Calculations on the removal of one surface atom as AuF3(g) on F-covered Au(100) at a coverage of 23.8 F atoms/nm², starting from the clean surface (1.34 nm² supercell) with r2SCAN+rVV10 (remark: not checked against measurements; a rebuilt layer, which a real surface needn't reach; an upper bound) yield a removal energy (at the easiest site found, with any ligands taken from the surface) of 2.84 eV.

With r2SCAN+rVV10, we obtain for a Cl atom (bonded to 3 Pt of the surface) of the adsorbed product of the step SiCl4 → SiCl3* + Cl* on adsorbate-free Pt(111) (0.94 nm⁻² coverage) (remark: the program warned about the relaxation's electronic state; the product may have lower forms) a shortest bond length Cl-Pt (to the surface) of 2.46 Å, a longest bond length Cl-Pt (to the surface) of 2.47 Å and a height above the adsorbate-free surface's top heavy atom of 1.8 Å.

With GGA-PBEsol, we obtain for the solute Co on the (111) surface of Cu [Fm-3m, No. 225] (unreconstructed vicinal (557), A-type steps, 12.4 Å terraces, Co adatom attached to the step, one per 7.6 Å of step length) (remark: converged only to about 0.04 eV) a change in the work function from the clean surface's of -0.06 eV.

Calculations on cleavage through a sheet of Co on Ru sites in the (0001) plane of Ru [P6<sub>3</sub>/mmc, No. 194] (3.95 Co atoms/nm² (1 per 4 primitive surface cells), charge-neutral supercell, cleaved between atomic layers 2.13 Å apart) with r2SCAN meta-GGA yield a traction (at a rigid opening of 2.2 Å) of 7.14 GPa.

With r2SCAN+rVV10, we obtain for layered hexagonal GaN co-doped with 6.25 cat% Zn and 2.08 cat% W, held flat (cell and ions relaxed to zero stress, single Ga<sub>44</sub>Zn<sub>3</sub>WN<sub>48</sub> SQS cell) an effective coordination number of N of 3.5 and a mean bond length of N of 1.939 Å.

With optB88-vdW on rev-vdW-DF2 geometries, we obtain for an ordered monolayer of the carboxylic acid C5H10O2 (R-COOH → RCOO* + ½ H2, R = butyl) on clean β-Mo<sub>2</sub>N (001) surface (3.69 molecules per square nanometre, with 2 in the computational cell) (remark: not checked against measurements; r2SCAN+rVV10's magnetism here may be an artefact; the uncoated surface has a lower, rebuilt form) a reaction energy per molecule (from the uncoated surface and the gas, negative if favourable) of -2.95 eV.

With rev-vdW-DF2, we obtain for H<sub>2</sub>O* → OH* + H* on Mo(110) already carrying 6.2 × 10¹⁴ I adatoms/cm² (supercell area of 1.12 nm²) (remark: this method missed its lab check on clean surfaces' barriers; any barrier to entering the layer is left out) an energy of the transition state relative to the gas-phase reactant of 0.12 eV.

With PBEsol (partly with r2SCAN force constants) + T-matrix and Boltzmann transport, we obtain for fluorine incorporated on the selenium sublattice in sphalerite ZnSe (defect charge +1, F in a relaxed off-site position, scattering by free carriers excluded) (remark: the same calculation in r2SCAN missed its lab check on dopants that give free carriers; the defect's scattering is probably a little low; rough, as a distortion around the defect is nearly unstable) a lattice thermal conductivity at 300 K (1e17 defects/cm³) of 18.1 W/(m K), a lattice thermal conductivity at 300 K (1e18 defects/cm³) of 17.6 W/(m K), a lattice thermal conductivity at 300 K (1e19 defects/cm³) of 14.7 W/(m K), a lattice thermal conductivity at 300 K (1e20 defects/cm³) of 8.34 W/(m K) and a lattice thermal conductivity at 300 K (1e21 defects/cm³) of 3.29 W/(m K).

With r2SCAN+rVV10, we obtain for the band of the Si-O stretch of OH bonded to Hf and Si (mixed with the motion of the slab's own bonds; bend of OH bonded to Si; 2 modes per cell) at the reacting site after the step O-HfCl3* + N2H4 → O-HfCl2(NHNH2)* + HCl (earlier: HfCl4 binds at O-H and loses Cl as HCl) on α-cristobalite SiO2(101) with 4.9 single silanols per nm² (1.6 nm² cell) (remark: such values missed their lab check in r2SCAN+rVV10; the product may have lower forms; less sure, as it couples to atoms that were held) a harmonic wavenumber of the band's lowest mode of 833 cm-1, a harmonic wavenumber of the band's highest mode of 843 cm-1, a harmonic wavenumber (as seen by a field normal to the surface) of 843 cm-1 and a harmonic wavenumber (as seen by a field parallel to the surface) of 834 cm-1.

Calculations on a Zn atom (bonded to 5 O; to 4 O without the defect; 3.10 Å from the defect) at interstitial H (charge -1; as a hydroxyl; nearest metals Ga at 2.2 Å, Ga at 2.2 Å, Zn at 2.4 Å, Ga at 2.9 Å and Ga at 3.1 Å) in amorphous ternary oxide containing gallium and zinc in a mole ratio of 2 to 1 with r2SCAN meta-GGA (remark: such values missed their lab check; a learned potential made the glass; metals trap two of the electrons) yield a quadrupole coupling C_Q of ⁶⁷Zn of 21.5 MHz and a field-gradient asymmetry η of 0.85.

With HSE06 hybrid DFT, we obtain for interstitial O near the interface of orthorhombic Hf0.5Zr0.5O2(100) on amorphous SiO2 (0.4 Å into the orthorhombic Hf0.5Zr0.5O2 from interface 1, bonded to 1 Hf + 2 O at charge +2, bonded to 1 Hf + 1 Si + 1 Zr at charge -2) (remark: one site in one model; the defect moves or rebonds away from this site; its depth differs with its charge; this method missed its lab check; includes rebonding) a vertical level above valence band of orthorhombic Hf0.5Zr0.5O2 (charge +1 to 0) of 5.00 eV, a relaxation energy after the vertical transition (charge +1 to 0) of 3.60 eV and a mass-weighted displacement ΔQ between the charge states (+1/0) of 23.9 amu^½ Å.

Calculations on the ligand transfer F* + SiCl(CH3)3 → Cl* + SiF(CH3)3, which hands Cl to a top Al atom (originally bonded to 3 O and 3 F) on fluorinated α-Al2O3(0001), with 15.3 F per nm² (1.37 nm² cell) with r2SCAN+rVV10 yield a zero-point correction to the activation barrier (from the adsorbed state) of -0.04 eV, a zero-point correction to the transition-state energy (relative to the separated reactants) of -0.03 eV and a zero-point correction to the adsorption energy before reaction of 0 eV.

Calculations on CHC(CF<sub>3</sub>)O* + O* → CC(CF<sub>3</sub>)O* + OH* on Ir(100) with harmonic transition-state theory on rev-vdW-DF2 (remark: this method missed its lab check on barriers) yield a log10 of the forward rate constant in s⁻¹ (200 °C, per site at unit coverages) of 6.7, a log10 of the forward rate constant in s⁻¹ (300 °C, per site at unit coverages) of 7.7, a log10 of the forward rate constant in s⁻¹ (400 °C, per site at unit coverages) of 8.5 and a log10 of the backward rate constant in s⁻¹ (300 °C, per site at unit coverages) of 9.2.

With rev-vdW-DF2, we obtain for NH<sub>3</sub>_ads + Br_ads → NH<sub>2</sub>_ads + HBr_ads on mixed Si/Ti-terminated C54-TiSi<sub>2</sub>(131) (a < b < c) a N-H distance in the transition state (breaking bond) of 1.98 Å, a H-Br distance in the transition state (forming bond) of 1.49 Å, a magnitude of the transition state's imaginary frequency (rigid slab) of 172 cm-1, a net Bader charge on the adsorbate in the transition state of -0.74 e and a zero-point correction to the forward barrier of -0.15 eV.

With r2SCAN-D4/SMD//B3LYP-D4, we obtain for the aqueous cleavage of the Ge-H bond of Ge(SiH3)3-H (a cluster model of SiGe) by HF with H3O⁺ (3 further explicit waters, etchant at 1 mol/L, its parts already together, direct path with no adduct) (remark: this method missed its lab check; the change with temperature is unreliable; ωB97M-V's barriers for Ge and SiGe are far above those from measured etch rates) a log10 of the Eyring rate per bond in s⁻¹ (80 °C, 1 mol/L of preassociated etchant) of -7.9.

Calculations on volume diffusion of Pb in fcc Rh with GGA-PBEsol (remark: the same calculation in r2SCAN missed its lab check) yield an energy of the substitutional Pb above the most stable state of Pb there of 0.00 eV and an energy of the pair of substitutional Pb and a vacancy on Rh sites above the most stable state of Pb there of 1.50 eV.

With r2SCAN-D4//ωB97X-D3(BJ), we obtain for the gas-phase ligand exchange SiH2I2 + Al(N(CH3)2)3 → SiHI2N(CH3)2 + AlH(N(CH3)2)2 (remark: not checked against measurements) a reaction enthalpy at 298 K of 6.0 kJ/mol.

Calculations on a C atom (bonded to 1 H at 1.11 Å and 3 Si at 1.92 to 1.93 Å; bonded to the added H; 2.3 Å into the 4H-SiC from the interface) at interstitial H (charge +1; 3.3 Å into the 4H-SiC from the interface) in a stack of N-incorporated SiO<sub>2</sub> on 4H-SiC(11-20) with PBEsol ΔSCF on HSE06 geometries (remark: atoms' shifts narrowly missed their lab check; one small model of the interface) yield a core-level C 1s binding-energy shift (relative to the same atom without the defect) of 1.52 eV, an initial-state part of the C 1s shift (relative to the same atom without the defect) of 1.55 eV and a final-state (screening) part of the C 1s shift (relative to the same atom without the defect) of -0.03 eV.

Calculations on Ti interface diffusion at the Ru(0001) ∥ TiN(111) CSL interface (N termination) (near-coincidence 16:13 cell, rotated through 13.9°, TiN layer under 0.3% and 0.3% in-plane strain) with r2SCAN meta-GGA (remark: this method missed its lab check; an idealized interface) yield an activation energy including any defect formation (along [2-1-10]) of 3.59 eV, an activation energy including any defect formation (along [01-10]) of 3.59 eV, an activation energy in the easiest direction minus the bulk's of -1.47 eV and an activation energy in the easiest direction minus the bulk's, plus the segregation energy of -3.64 eV.

Calculations on the gas-phase dissociation NbF5(NHMe2)⁻ → NbF4(NHMe2)⁻ + F with ωB97M-V//ωB97X-D3(BJ) (remark: not checked against measurements; a ground state's spin is unsure) yield a dissociation energy at 0 K of 6.23 eV.

With DD-PBE0 on HSE06 geometries, we obtain for zinc incorporated on the aluminum sublattice adjacent to zirconium incorporated on the aluminum sublattice in wurtzite AlN [P6<sub>3</sub>mc, No. 186] (charge -1, spin 1/2, about Cs symmetry, nucleus: Al with 4 N at 1.87 to 1.88 Å, 2.95 Å from the atom with the most spin, mean of 2 alike) a quadrupole coupling eQVzz/h of ²⁷Al of 2.60 MHz and a net spin on the atom (in its Voronoi cell) of 0.018 electrons.

Calculations on an O atom (bonded to 2 In and 2 Ga; 3.07 Å from the defect) at an O vacancy (charge 0; the missing O was bonded to 4 In; nearest metals In at 1.7 Å, In at 1.9 Å, In at 2.3 Å, In at 2.4 Å and Ga at 3.5 Å) in amorphous ternary oxide containing indium and gallium in a mole ratio of 2 to 1 with r2SCAN meta-GGA (remark: not checked against measurements; a learned potential made the glass; it may ionize in a larger cell; with the core hole its sign may differ) yield an initial-state O 1s binding-energy shift (relative to its element's mean in the defect-free film) of 0.24 eV and an initial-state O 1s binding-energy shift (relative to the same atom without the defect) of 0.25 eV.

With r2SCAN+rVV10, we obtain for a short-circuited Hf(0001)/Hf<sub>0.5</sub>Zr<sub>0.5</sub>O<sub>2</sub>(001)/Hf(0001) capacitor with a polar Pca2_1 film (8 cation planes thick, ordered alloy, hcp Hf strained to fit the film, abrupt single-domain model, polarization counted from cubic fluorite, polarized from bottom to top, with one O moved from the film's outermost layer into the electrode at the bottom interface, one per 79 Å², neutral cell, planes counted from the interface that the polarization points away from) (remark: not checked against measurements; the electrode is strained by up to 5.1%) an out-of-plane polar cation-anion offset in cation plane 2 of 0.30 Å, an out-of-plane polar cation-anion offset in cation plane 3 of 0.31 Å, an out-of-plane polar cation-anion offset in cation plane 4 of 0.31 Å, an out-of-plane polar cation-anion offset in cation plane 5 of 0.31 Å, an out-of-plane polar cation-anion offset in cation plane 6 of 0.32 Å and an out-of-plane polar cation-anion offset in cation plane 7 of 0.32 Å.

Calculations on the reaction Ni(tmeda)Cl2(g) + 4/21 O3(g) → Ni(s) + 6/7 tmeda(g) + 2/7 HCN(g) + 4/7 CO(g) + 2 HCl(g) (tmeda: tetramethylethylenediamine) with ωB97M-V with measured sublimation enthalpies (remark: this method missed its lab check) yield a reaction enthalpy at 298 K of 0.65 eV.